Calculations on one N2 molecule on free-standing monolayer 1H-MoS2 with two S vacancies, one in each face at the closest possible separation (at the transition state for permeation) with r2SCAN+rVV10 (remark: the gas bonds to the opening on its way, and may stay there; the molecule can also react with the sheet) yield a widening of the opening (mean in-plane move of the nearest atoms away from the guest) of 0.03 Å, a largest displacement of an atom of the sheet of 0.24 Å, a deformation energy of the sheet of 0.34 eV and a net spin moment of 0.00 μB.